formula, symmetry, system, functional, remark, result
monoclinic AuZnI3, "C2/m, #12", fixed InZnI3 cell, HSEsol, "doubtful: a control may not isolate what it is meant to, or may not be quite as described", optical absorption threshold at 10 per micron 3.424 eV; spectral reflectance at 589 nm 14.44 %; index of refraction n for 589 nm light 2.226; extinction coefficient κ (λ = 589 nm) 0.000; index of refraction n for 193 nm light 2.090; extinction coefficient κ (λ = 193 nm) 1.270
monoclinic Nb2Ni2Zn3, "C2/m, #12", under uniaxial strain of +2% in the [010] direction, WC, -, electronic density of states near the Fermi level (within about 0.2 eV) 0.646 states/eV per atom
trigonal BiSc5Se6Te3, "P3m1, #156", -, optB88-vdW, -, CBM effective mass 1.30 m_e
tetragonal Pd5Ag2Se, "I4mm, #107", -, DFT (PBEsol), -, D_calc 10.95 g cm⁻³; a 6.720 Å; average nearest-neighbor distance at the 9-coordinate Se site 2.710 Å